DFT (r2SCAN) run on Ag2Al2SeS3 in C2 finished: electron Fröhlich coupling constant = 0.508, stabilisation energy of the electron polaron = 20 meV, polaron-renormalized electron effective mass = 0.25 mₑ, average ħω_LO = 40 meV
r2SCAN+rVV10 run on BaAsF in Cmcm finished: root-mean-square displacement of Ba along one axis at 0 K = 0.039 Å, root-mean-square displacement of As along one axis at 0 K = 0.049 Å, root-mean-square displacement of F along one axis at 0 K = 0.066 Å